First-principles data

Compound & System & Method & Remark & Result \\
\hline
Al(hfac)Cl2 adsorbed on Al/Cu-terminated η2-CuAl(001) (axes b < c < a) & hfac: hexafluoroacetylacetonate & detailed balance with unit sticking on RPBE//rev-vdW-DF2 & the same calculation in rev-vdW-DF2 missed its lab check on binding energies & log10 of the desorption rate constant in s⁻¹ at 200 °C 7.7; log10 of the desorption rate constant in s⁻¹ at 300 °C 9.7; log10 of the desorption rate constant in s⁻¹ at 400 °C 11.0 \\
AlCl adsorbed on the Al/Cu-terminated (101) surface of θ-CuAl$_{2}$ & - & detailed balance with unit sticking on r2SCAN+rVV10//rev-vdW-DF2 & the same calculation in rev-vdW-DF2 missed its lab check on binding energies & log10 of the desorption rate constant in s⁻¹ at 200 °C -9.2; log10 of the desorption rate constant in s⁻¹ at 300 °C -4.9; log10 of the desorption rate constant in s⁻¹ at 400 °C -1.9 \\
SiBr3Cl adsorbed on Sc/Si-terminated ScSi(010) (axes c < a < b) & - & detailed balance with unit sticking on r2SCAN+rVV10//rev-vdW-DF2 & the same calculation in rev-vdW-DF2 missed its lab check on binding energies & log10 of the desorption rate constant in s⁻¹ at 200 °C -16.5; log10 of the desorption rate constant in s⁻¹ at 300 °C -10.9; log10 of the desorption rate constant in s⁻¹ at 400 °C -7.0 \\
HCl on Al/Ru-terminated RuAl(110) & - & detailed balance with unit sticking on r2SCAN+rVV10//rev-vdW-DF2 & the same calculation in rev-vdW-DF2 missed its lab check on binding energies; the slab's lower magnetic state isn't used & log10 of the desorption rate constant in s⁻¹ at 200 °C 9.5; log10 of the desorption rate constant in s⁻¹ at 300 °C 10.2; log10 of the desorption rate constant in s⁻¹ at 400 °C 10.8 \\
Ir(MeCp)(chd) adsorbed on Ir(100) & chd: 1,3-cyclohexadiene & detailed balance with unit sticking on RPBE//rev-vdW-DF2 & the same calculation in rev-vdW-DF2 missed its lab check on binding energies; an adsorbate's ring lies on the surface, and has nearly left its metal & log10 of the desorption rate constant in s⁻¹ at 200 °C -0.5; log10 of the desorption rate constant in s⁻¹ at 300 °C 3.0; log10 of the desorption rate constant in s⁻¹ at 400 °C 5.4 \\
Rh(100) with adsorbed CHCCHCCO & - & detailed balance with unit sticking on r2SCAN+rVV10//rev-vdW-DF2 & the same calculation in rev-vdW-DF2 missed its lab check on binding energies & log10 of the desorption rate constant in s⁻¹ at 200 °C -49.0; log10 of the desorption rate constant in s⁻¹ at 300 °C -36.9; log10 of the desorption rate constant in s⁻¹ at 400 °C -28.5 \\
CH$_{3}$N(CH$_{3}$)CHCH$_{2}$ adsorbed on the (10$\bar{1}$1) facet of Ni$_{2}$Al$_{3}$ with Al as the terminating layer & - & detailed balance with unit sticking on RPBE//rev-vdW-DF2 & the same calculation in rev-vdW-DF2 missed its lab check on binding energies & log10 of the desorption rate constant in s⁻¹ at 200 °C 7.7; log10 of the desorption rate constant in s⁻¹ at 300 °C 9.7; log10 of the desorption rate constant in s⁻¹ at 400 °C 11.1 \\
AlHF$_{2}$ adsorbed on the (100) facet of NiAl with Al as the terminating layer & - & detailed balance with unit sticking on optB88-vdW//rev-vdW-DF2 & the same calculation in rev-vdW-DF2 missed its lab check on binding energies & log10 of the desorption rate constant in s⁻¹ at 200 °C -9.4; log10 of the desorption rate constant in s⁻¹ at 300 °C -4.8; log10 of the desorption rate constant in s⁻¹ at 400 °C -1.6 \\
CH$_{3}$NC(CH$_{3}$)NCH$_{2}$ on Co/Si-terminated CoSi$_{2}$(110) & - & detailed balance with unit sticking on optB88-vdW//rev-vdW-DF2 & the same calculation in rev-vdW-DF2 missed its lab check on binding energies & log10 of the desorption rate constant in s⁻¹ at 200 °C -15.8; log10 of the desorption rate constant in s⁻¹ at 300 °C -9.7; log10 of the desorption rate constant in s⁻¹ at 400 °C -5.4 \\
Ni(111) with adsorbed NiCl$_{2}$ & - & detailed balance with unit sticking on RPBE//rev-vdW-DF2 & the same calculation in rev-vdW-DF2 missed its lab check on binding energies & log10 of the desorption rate constant in s⁻¹ at 200 °C -2.2; log10 of the desorption rate constant in s⁻¹ at 300 °C 1.1; log10 of the desorption rate constant in s⁻¹ at 400 °C 3.3 \\
cyclo[C(CH$_{2}$)CHCHCHCH] species on the Al-terminated (110) face of D0₂₃-ZrAl$_{3}$ & - & detailed balance with unit sticking on RPBE//rev-vdW-DF2 & the same calculation in rev-vdW-DF2 missed its lab check on binding energies & log10 of the desorption rate constant in s⁻¹ at 200 °C 7.0; log10 of the desorption rate constant in s⁻¹ at 300 °C 8.7; log10 of the desorption rate constant in s⁻¹ at 400 °C 9.9 \\
Ni(dmap)2 adsorbed on Ni/Si-terminated NiSi(010) (axes b < a < c) & dmap: 1-dimethylamino-2-propoxide & detailed balance with unit sticking on optB88-vdW//rev-vdW-DF2 & the same calculation in rev-vdW-DF2 missed its lab check on binding energies; some starts fell apart, so it may be short-lived & log10 of the desorption rate constant in s⁻¹ at 200 °C -22.5; log10 of the desorption rate constant in s⁻¹ at 300 °C -15.5; log10 of the desorption rate constant in s⁻¹ at 400 °C -10.6 \\
SiF3CH3 adsorbed on Si-terminated HfSi(210) (axes b < c < a) & - & detailed balance with unit sticking on r2SCAN+rVV10//rev-vdW-DF2 & the same calculation in rev-vdW-DF2 missed its lab check on binding energies & log10 of the desorption rate constant in s⁻¹ at 200 °C 9.3; log10 of the desorption rate constant in s⁻¹ at 300 °C 10.4; log10 of the desorption rate constant in s⁻¹ at 400 °C 11.1 \\
TaCp(CO)4 adsorbed on N-terminated ε-TaN(10-11) & - & detailed balance with unit sticking on r2SCAN+rVV10//rev-vdW-DF2 & the same calculation in rev-vdW-DF2 missed its lab check on binding energies & log10 of the desorption rate constant in s⁻¹ at 200 °C -27.1; log10 of the desorption rate constant in s⁻¹ at 300 °C -18.9; log10 of the desorption rate constant in s⁻¹ at 400 °C -13.1 \\
SiH$_{3}$OCH(CH$_{3}$)$_{2}$ on the Si/Ti-terminated C54 TiSi$_{2}$(131) surface (a < b < c setting) & - & detailed balance with unit sticking on optB88-vdW//rev-vdW-DF2 & the same calculation in rev-vdW-DF2 missed its lab check on binding energies; some starts fell apart, so it may be short-lived & log10 of the desorption rate constant in s⁻¹ at 200 °C -1.6; log10 of the desorption rate constant in s⁻¹ at 300 °C 1.9; log10 of the desorption rate constant in s⁻¹ at 400 °C 4.2 \\
SiH3CH3 adsorbed on Mo/Si-terminated tetragonal MoSi2(110) & - & detailed balance with unit sticking on RPBE//rev-vdW-DF2 & the same calculation in rev-vdW-DF2 missed its lab check on binding energies & log10 of the desorption rate constant in s⁻¹ at 200 °C 10.3; log10 of the desorption rate constant in s⁻¹ at 300 °C 11.3; log10 of the desorption rate constant in s⁻¹ at 400 °C 12.0 \\
H2O adsorbed on Hf/N-terminated HfN(100) & - & detailed balance with unit sticking on r2SCAN+rVV10//rev-vdW-DF2 & the same calculation in rev-vdW-DF2 missed its lab check on binding energies & log10 of the desorption rate constant in s⁻¹ at 200 °C 6.0; log10 of the desorption rate constant in s⁻¹ at 300 °C 7.5; log10 of the desorption rate constant in s⁻¹ at 400 °C 8.5 \\
SiI$_{3}$N(CH$_{3}$)$_{2}$ on Si/Ti-terminated Ti$_{5}$Si$_{3}$(0001) & - & detailed balance with unit sticking on rev-vdW-DF2 & this method missed its lab check on binding energies; the program warned about an electronic state & log10 of the desorption rate constant in s⁻¹ at 200 °C -1.1; log10 of the desorption rate constant in s⁻¹ at 300 °C 2.4; log10 of the desorption rate constant in s⁻¹ at 400 °C 4.9 \\
Pt(111) with adsorbed AlF$_{3}$ & - & detailed balance with unit sticking on optB88-vdW//rev-vdW-DF2 & the same calculation in rev-vdW-DF2 missed its lab check on binding energies & log10 of the desorption rate constant in s⁻¹ at 200 °C 4.9; log10 of the desorption rate constant in s⁻¹ at 300 °C 6.7; log10 of the desorption rate constant in s⁻¹ at 400 °C 7.9 \\
MoOBr3 adsorbed on Si-terminated Mo5Si3(110) & - & detailed balance with unit sticking on rev-vdW-DF2 & this method missed its lab check on binding energies & log10 of the desorption rate constant in s⁻¹ at 200 °C -18.3; log10 of the desorption rate constant in s⁻¹ at 300 °C -11.7; log10 of the desorption rate constant in s⁻¹ at 400 °C -7.1 \\
Al(N(CH3)2)2(CH3) adsorbed on Al-terminated γ-TiAl(110) & - & detailed balance with unit sticking on optB88-vdW//rev-vdW-DF2 & the same calculation in rev-vdW-DF2 missed its lab check on binding energies & log10 of the desorption rate constant in s⁻¹ at 300 °C -2.6; log10 of the desorption rate constant in s⁻¹ at 400 °C 0.8 \\